Computed values

RPBE predicts that a neutral W-on-Mo antisite in WMo (Cmme) (36-atom cell) has a DOS within ~0.4 eV of E_F of 0.530 states/eV per atom.
LDA (VWN) gives ordered CoAgSi0.5Ge1.5 (No. 6) a DOS within ~0.4 eV of E_F of 0.438 states/eV per atom.